* the gas-phase silylation Hf(N(CH3)2)3Cp + Si2H6 → Hf(N(CH3)2)2(SiH3)Cp + SiH3N(CH3)2: ωB97X-D3(BJ) new Hf–Si bond length in the first product 2.72 Å, Mayer bond order of the new Hf-Si bond in the first product 0.91, charge on Hf in the first product from Hirshfeld population analysis 0.52 e, new Si–N bond length in the second product 1.72 Å, Si–N Mayer bond order in the second product (new bond) 1.11, Hirshfeld (stockholder) charge on the second product's Si atom 0.34 e